HfV5 in Cmmm / PBEsol / density of states within about 0.2 eV of the Fermi level: 1.692 states/eV per atom
Pt2Ni3 in I4/mmm / r²SCAN / transverse speed of sound in a polycrystal: 2.518 km/s / elastic Debye temperature: 360.4 K
orthorhombic Al₄As₄GaP in Imm2, No. 44 / r2SCAN-L / volume: 22.3 Å³ per atom
cubic Mg₂Pd in Fm-3m, No. 225 / LDA / elastic constant C44: 16.33 GPa / Poisson's ratio (Hill average): 0.353 / longitudinal speed of sound in a polycrystal: 4.634 km/s / transverse speed of sound in a polycrystal: 2.211 km/s / elastic Debye temperature: 273.9 K
TiMoAs2 in Pmc21 / PBEsol / calculated band gap: 0.00 eV
tetragonal CoGe₂OsY in I-4m2, No. 119 / HSE06 / calculated band gap: 0.00 eV
monoclinic O₄PtTi in P2/m, No. 10 / rev-vdW-DF2 / density: 7.851 g/cm³ / mean distance to the nearest neighbour: 1.978 Å / lattice constant a: 4.558 Å / lattice constant b: 3.086 Å / lattice constant c: 4.615 Å / β of the conventional cell: 90.47 °
NbRu5Ge4 in P4/mmm / r²SCAN / density: 10.54 g/cm³ / mean distance to the nearest neighbour: 2.597 Å / lattice constant a: 3.004 Å / lattice constant c: 15.52 Å / mean distance from the Ge site to its 8 nearest neighbours: 2.596 Å
orthorhombic Fe₂Mn₃Ni₂ in Imm2, No. 44, at 15 GPa / r²SCAN (remark: doubtful) / density of states within about 0.2 eV of the Fermi level: 0.865 states/eV per atom / spin polarisation near the Fermi level: -3.58 % / largest spin moment on one atom: 2.700 μB
Ta3W2Mo3 in Imm2, -0.5% biaxial strain in the (010) plane / PET-MAD-S 1.6 (machine-learned potential) / volume: 16.5 Å³ per atom
triclinic C₃₀H₁₂O₄ in P-1, No. 2, at 8 GPa / non-SCC DFTB+LJ (tight binding) (remark: doubtful) / mean electron effective mass: 2.78 electron masses
hexagonal CoFe₂Pd in P-6m2, No. 187 / MACE-MPA-0 (machine-learned potential) / lowest optical phonon at the zone centre (negative if imaginary): 67.79 cm⁻¹
triclinic HgS₃Zn₂ in P1, No. 1 / r²SCAN / hole mass (harmonic mean over directions): 0.588 m_e
hexagonal Gd2O3 in P-3m1 / PBE0 (remark: doubtful: the k-points may have missed a band edge, or a crossing of bands) / calculated band gap: 6.31 eV [observed: Gd2O3 (Ia-3): band gap = 5.5 eV]
tetragonal C₄CrV₃ in P4/mmm, No. 123 / r2SCAN+rVV10 / density of states within about 0.2 eV of the Fermi level: 0.617 states/eV per atom
trigonal Cu₇Pd₂ in P-31m, No. 162, on the lattice of Ni7Pd2 / r²SCAN / mean distance to the nearest neighbour: 2.490 Å / mean distance from the Cu site to its 12 nearest neighbours: 2.544 Å
trigonal HfS₈SnTi₂ in P3m1, No. 156 / SCAN0 / calculated band gap: 2.11 eV
Zr5Ta in P-62m / r2SCAN+rVV10 / formation energy: 0.10 eV per atom
monoclinic CSi₉Sn₄ in Cm, No. 8, +0.8% uniaxial strain along [001] / HISS+SOC / volume: 21.4 Å³ per atom
MoO3-II in P21/m, +3% shear strain between [100] and [010] / HSE06 / onset of strong absorption (10 per μm): 4.304 eV / reflectance at 589 nm: 17.37 % / refractive index at 589 nm: 2.429 / extinction coefficient at 589 nm: 0.000 / refractive index at 193 nm: 1.894 / extinction coefficient at 193 nm: 1.750 [observed: unstrained MoO3 (Pnma): refractive index = 2.3]
tetragonal BaCoP₂V in I-4m2, No. 119 / SevenNet-l3i5 (machine-learned potential) / volume: 19.4 Å³ per atom
tetragonal CoHg₃Ti₄ in P4/mmm, No. 123 / HSE06 / density of states within about 0.2 eV of the Fermi level: 0.362 states/eV per atom / spin polarisation near the Fermi level: 37.86 % / largest spin moment on one atom: 1.852 μB
LaScO2Se in Cmcm, +3.6% uniaxial strain along [100] / HSE06 / calculated band gap: 2.97 eV
tetragonal Co₄Si₅Ta in P4/mmm, No. 123, on the lattice of TaCo4Al5 / r²SCAN / mean distance to the nearest neighbour: 2.490 Å / mean distance from the Si site to its first shell of neighbours: 2.455 Å